{"compound": "InRhF6", "space_group": "C2/m", "system": "neutral vacant F site (site 1 of 2), 32-site supercell", "method": "vdW-DF", "net spin moment of the cell [μB]": 1, "largest spin moment on one atom [μB]": 0.793}
{"compound": "BaAg5Ga2", "space_group": "Immm", "system": "(010) facet, 7.5 Å thick layer", "method": "WC", "remark": "doubtful: it includes the strain energy of another functional's geometry", "surface energy [J/m2]": 0.9}
{"compound": "TaGeSb", "system": "(100) film, about 7 Å thick (on the ordered crystal's own axes), with V for the outermost Ta", "method": "r²SCAN", "density of states within about 0.2 eV of the Fermi level [states/eV per atom]": 0.334, "spin polarisation near the Fermi level [%]": -45.17, "largest spin moment on one atom [μB]": 1.970}
{"compound": "CoAuAgSn2", "space_group": "P3m1", "method": "r²SCAN", "density of states within about 0.2 eV of the Fermi level [states/eV per atom]": 0.348, "spin polarisation near the Fermi level [%]": -21.64, "largest spin moment on one atom [μB]": 0.558}
{"compound": "Y5RhAu4", "space_group": "P4/mmm", "system": "(110) facet, 7.5 Å thick layer", "method": "HSE", "remark": "doubtful: it includes the strain energy of another functional's geometry", "surface energy [J/m2]": 1.1}
{"compound": "MnAsSe4", "space_group": "P-1", "method": "HSE12s", "computed band gap [eV]": 0.0}
{"compound": "Mg4Au2In", "space_group": "R-3m", "method": "MACE-MPA-0 (machine-learned potential)", "remark": "without LO-TO splitting", "highest zone-center phonon frequency [cm-1]": 253}
{"compound": "Co3PdNi2", "space_group": "P4/mmm", "method": "HISS", "computed band gap [eV]": 0.0}
{"compound": "Sc2AuGa3", "space_group": "P3m1", "method": "HSE", "density of states within about 0.2 eV of the Fermi level [states/eV per atom]": 0.179}
{"compound": "Cd3Zn3S4Se2", "space_group": "P1", "method": "r²SCAN", "lattice constant a [Å]": 5.679, "lattice constant b [Å]": 7.046, "lattice constant c [Å]": 8.117}
{"compound": "Ga3AlNP3", "space_group": "R3m", "system": "neutral vacant Ga site (next to 1 Ga and 3 N), 32-site supercell", "method": "r²SCAN", "mean outward shift of the defect site's first shell of neighbours [Å]": 0.382, "largest shift of a host atom [Å]": 0.461}
{"compound": "Ba2AgAuPb12", "space_group": "I4/mmm", "method": "PET-OMAD-S (machine-learned potential)", "formation energy [eV/atom]": -0.2}